[r2SCAN] CaLaLiO₆W (space group P2₁): density = 6.36 g/cm³, energy above competing phases = 8 meV/atom, cohesive energy = 6.27 eV/atom
[r2SCAN] Ba₃Po₆Si₂ (space group R-3c): density = 6.17 g/cm³, energy above competing phases = 43 meV/atom, cohesive energy = 3.58 eV/atom
[r2SCAN] Bi₆O₁₉Sr₄ (space group I23): density = 6.91 g/cm³, energy above competing phases = 66 meV/atom, cohesive energy = 4.17 eV/atom
[r2SCAN] Ba₆OS₁₅Ti₅ (space group C222₁): density = 4.08 g/cm³, energy above competing phases = -7 meV/atom, cohesive energy = 5.17 eV/atom